formula & symmetry & functional & remark & result \\
\hline
Ba2CuNiGe6 & Amm2 & SG4 & - & atomic volume 20.0 Å³/atom \\
rhombohedral WAu5 & R32 & EAM (force field) & without LO-TO splitting & top zone-centre optical mode 125 cm^-1 \\
rhombohedral LiYOSe & R3m & HSE06 & - & calculated smallest direct gap 3.010 eV \\
monoclinic Al2SSe2 & Cc & PET-OMAD-S+D3(BJ) (machine-learned potential) & without LO-TO splitting & top zone-centre optical mode 493 cm^-1 \\